Computed values

Crystal & Symmetry & Method & Remark & Result \\
\hline
Pd$_{3}$B$_{2}$ & R$\bar{3}$c & DFT (r2SCAN) & - & ρ$_{calc}$ 9.48 g/cm3; energy above the convex hull of competing phases 102 meV per atom; cohesive energy (E$_{coh}$) 5.07 eV atom⁻¹; DOS(E$_{F}$) 0.16 per eV per atom \\
InSiTe$_{3}$ & P$\bar{3}$1m & HSE06+D3 & - & computed smallest direct band-gap energy E$_{g}$,dir 1.25 eV; computed E$_{g}$ (with SOC) 0.64 eV; ρ$_{calc}$ 6.01 g/cm3; energy above the convex hull of competing phases -61 meV per atom \\
Bi7Se11 & P-3m1 & r²SCAN+rVV10 & the magnetic order is undecided & total magnetic moment per atom 0.0 μ_B/atom \\
indium oxychloride & R3m & r²SCAN+rVV10 & - & formation enthalpy -1.6 eV atom⁻¹ \\